DFT results

Crystal & System & Method & Remark & Result \\
\hline
(0001) face of beta-Si3N4 with a mixed termination of 6.0 Cl and 6.0 NH per square nanometre & reaction Cl* + SiMe3(NMe2) → NMe2* + SiMe3Cl (SiMe3(NMe2) = (dimethylamino)trimethylsilane), 1.50 nm² of surface per supercell & rev-vdW-DF2//r2SCAN+rVV10 & not checked against measurements & reaction energy with the products still adsorbed, referenced to the separated reactants -0.47 eV; ΔE, separated reactants → separated products -0.18 eV; reaction energy for desorption of the gaseous product 0.30 eV \\
reaction MoH((CH3)3CN)2Cl* → Mo((CH3)3CN)2Cl* + H* on Mo(110) & - & harmonic transition-state theory on r2SCAN+rVV10//rev-vdW-DF2 & the same calculation in rev-vdW-DF2 missed its lab check on barriers & log10 of the backward rate constant in site⁻¹ s⁻¹ at 300 °C and unit coverages 11.9 \\
2×1-reconstructed (100) face of silicon with each row consisting of identically oriented NH2–Si–Si–H dimers & band of the bend of NH bonded to two Si (the higher in wavenumber of 2 such; one mode per cell) at the reacting site after the step N-H* + SiMe3(NMe2) → N-SiMe3* + HNMe2, computational cell 1.2 nm² in area & GGA-PBEsol & the product may have lower forms & harmonic frequency 1208 cm⁻¹ \\
atomistic model 4 of SiO2 on the (001) surface of silicon & O atom (bonded to 1 Si at 1.65 Å; 0.0 Å from the defect's centre; 7.4 Å into the amorphous SiO2 from the interface) at an O dangling bond (backed by one Si) (charge 0; spin moment 1 μB; 7.4 Å into the amorphous SiO2 from the interface) in a stack & HSE06 hybrid DFT & one small model of the interface & q_IAO(O) in the ground state -0.48 e \\
amorphous InGaZnO4 & O atom (bonded to 1 In and 2 Ga; 3.88 Å from the defect) at interstitial H (charge -1; as a hydroxyl; nearest metals In at 2.5 Å, Ga at 2.6 Å, Ga at 2.7 Å, In at 2.8 Å and Ga at 2.9 Å) & HSE06 on r2SCAN geometries & such values missed their lab check; a learned potential made the glass; metals trap two of the electrons, and in HSE06 such forms are almost never as stable as charge +1 & oxygen-17 quadrupolar coupling C_Q 6.23 MHz \\
clean Cu(111) & reaction C2H5S* + H2 → EtSH + H* at a full inhibitor layer of ethanethiol (bound by EtSH → C2H5S* + ½ H2; 6.1 per nm²), 1.48 nm² of surface per supercell & r2SCAN+rVV10 & this method missed its lab check on layers' densities and losses; a higher saddle may lie on the way & barrier height measured from the adsorbed state 1.01 eV; E_TS relative to the separated reactants 0.98 eV \\
sphalerite ZnTe & Si-on-Te substitution (SiTe) & DD-RSH-CAM & - & no-phonon line energy for electron trapping by the defect in charge state -1 1.41 eV; lattice relaxation energy for electron capture by the -1 charge state 0.34 eV; mean energy of the phonons coupled to electron capture by a center of charge -1 26 meV; HR factor S, lower limit (e⁻ capture, charge state -1) 12.8; configuration-coordinate crossing-point barrier for electron capture by the -1 charge state 0.85 eV; emission peak energy for radiative electron capture in charge state -1 1.07 eV \\
substitutional B on a threefold-coordinated Si site with three C neighbors near the 4H-SiC/SiO2 interface (polar faces) & 0.8 Å from the SiO2/4H-SiC(0001) Si-face interface (interface 1), on the 4H-SiC side & HISS & one site in one model; one charge is only metastable; the same calculation in HSE06 missed its lab check & defect level (0/-1) above E_V of 4H-SiC 3.69 eV; defect level (-1/-2) above E_V of 4H-SiC 4.35 eV \\
α-quartz SiO2 & F–vacancy defect pair (FO–VSi), ground-state configuration in each charge state & r2SCAN meta-GGA & not checked against measurements & lowest principal value of the force dipole tensor at defect charge q = +1, Fermi level at the top of the valence band (positive when it dilates the crystal) -10.9 eV; intermediate principal component of the defect elastic dipole in charge state +1, Fermi energy at the valence-band maximum, positive for a defect that expands the host 1.7 eV; maximum principal elastic dipole, charge +1, E_F − E_VBM = 0 (positive for expansion) 5.8 eV \\
HfO2 & recoiling Hf atom, monoclinic baddeleyite structure, axes a < b < c, β = 99°, bonded to 7 O, 192-atom cell at 0 K, kicked along [1 0.27 -0.19], 39° from pointing at a bonded neighbour, on a line that passes 0.9 Å from the O atom 4.3 Å ahead, one trajectory after a recoil of 11.9 eV & RPBE on r2SCAN geometries & not checked against measurements & stored energy E_stored of the displacement damage after structural relaxation 2.86 eV \\
polar orthorhombic (Pca21) Hf0.5Zr0.5O2 with Ce on 6.25% of the cation sites & film constrained in plane to the (111) net of the polar phase, biaxially strained by -3%, own lowest-energy orientation, alloy modeled by one Hf15Zr15Ce2O64 SQS & GGA-PBEsol & not checked against measurements & pseudocubic lattice parameter, shortest axis 5.025 angstrom; intermediate pseudocubic lattice parameter 5.045 angstrom; length of the longest pseudocubic cell edge 5.185 angstrom \\
Y3Al5O12 garnet & Sb-on-Y substitution (SbY) & r2SCAN meta-GGA & - & nearest-neighbour Sb–O distance, charge state +2 2.10 angstrom; off-centre displacement of the Sb atom at charge +2 0.01 angstrom; nearest-neighbour Sb–O distance, charge state +1 2.22 angstrom; off-centre displacement of the Sb atom at charge +1 0.00 angstrom \\
otherwise H-covered 4H-SiC(0001) with bilayer steps & reaction SiH2(g) → SiH2* (addition to dangling bonds; the Si atom bridges the two sites) at two neighbouring atoms of a step's edge (bare C and bare C), 2.62 nm² cell & rev-vdW-DF2//r2SCAN+rVV10 & not checked against measurements; a structure isn't fully relaxed & energy of reaction, from isolated reactants to product -4.10 eV \\
BH3 adsorbed at the bare (110) facet of RuAl & molecularly adsorbed at 1.00 per nm² & RPBE & the same calculation in r2SCAN+rVV10 missed its lab check; partly dissociated, with a bond stretched by over 18%; counts from the monomer, though the vapour can be largely dimers & E_slab+ads − E_slab − E_ads,free -2.18 eV \\
NiSi2 & (132)-oriented surface, fluorite structure, unreconstructed, vicinal to (111), terraces terminated by a complete Si-Ni-Si trilayer, third most stable edge termination in PBEsol at mid-range chemical potentials, lowest-coordinated atom 4-fold Ni, Si deficit of 1 per period relative to bulk plus terraces & RPBE on rescaled PBEsol geometries & not checked against measurements & work function 4.4 eV \\
molybdenum adatom on graphene & adsorption only, no surface reaction & rev-vdW-DF2 & the same calculation in r2SCAN+rVV10 missed its lab check & single-atom adsorption strength relative to the gas-phase atom (higher = more strongly bound) 0.39 eV \\
decomposition of surface-bound H2 to 2 surface-bound hydrogen atoms on the Ir(211) facet & - & rev-vdW-DF2 & it probably has a faster way to split; the saddle is mainly another motion than the bond's breaking & breaking H–H bond length in the transition state 0.77 angstrom; magnitude of the TS imaginary frequency with the slab atoms held fixed 330 cm⁻¹; net Bader charge on the adsorbate in the activated complex 0.02 e; ZPE correction to E_a,fwd 0.01 eV \\
nitrogen-on-oxygen substitutional defect in amorphous indium-gallium-zinc oxide (In:Ga:Zn molar ratio of 1:4:1) & O site, first coordination shell in the undefected structure: 3 Ga at 1.88, 1.89, 2.00 Å & DD-PBE0 & a learned potential made the glass; not checked against measurements, and a related check on crystals missed; a single hole may be bound too weakly; one site in one model; may include the glass's own relaxation & trap depth E_c − E_t (0/−1) 2.11 eV; trap level E_t − E_v (0/−1) 2.05 eV \\
AlN:Lu (8.33 cat%), layered hexagonal structure with the layers fixed flat & ε_xx = ε_yy = -2% referred to the wurtzite phase's (0001) plane, one SQS realization, Al44Lu4N48 & DFT-LDA & not checked against measurements & a lattice parameter 3.077 angstrom; cell parameter c 4.529 angstrom \\
zincblende AlN with 4.17% Er cation substitution & cell and ions relaxed to zero stress, single Al46Er2N48 SQS cell & r2SCAN meta-GGA & not checked against measurements & energy difference from the wurtzite phase, E − E_wurtzite 55.2 meV per formula unit \\
an extra Ru atom in fluorosilicate glass (SiOF) with 7% F & Fermi level at mid-gap & PBEsol on r2SCAN geometries & not checked against measurements; the glass is a bond-switching model & most stable charge state 0.00 e \\
single antimony atom on free-standing graphene with a V6 hexavacancy (one ring) & at the saddle point for penetration through the sheet & r2SCAN+rVV10 & the saddle is unconfirmed & vertical distance from the sheet midplane 0.00 angstrom; net Bader charge of Sb 0.89 e; Hirshfeld spin population of Sb, N↑ − N↓ 0.71 μ_B; total magnetisation 1 μ_B; shortest Sb-C distance 2.14 angstrom; deformation energy of the sheet 0.22 eV \\
missing oxygen atom in amorphous Ga-Zn oxide with an Ga-to-Zn atomic ratio of 1:1 & average over samples & DD-PBE0 & a learned potential made the glass; not checked against measurements & energy of the conduction band minimum relative to the (+2/0) transition level, between each charge state's most favourable site 0.58 eV \\
InP(100)-(2×2), ending in P dimers with one H each & etch step *PH + HI(g) → I (on 1 P) + *PH-H (HI splitting its H-I bond), periodic surface cell, 1.39 nm² in area & rev-vdW-DF2//r2SCAN+rVV10 & not checked against measurements; a lower path may exist & barrier height measured from the adsorbed state 0.75 eV; transition state energy with respect to the separated reactants 0.44 eV; energy barrier for the back reaction 0.07 eV \\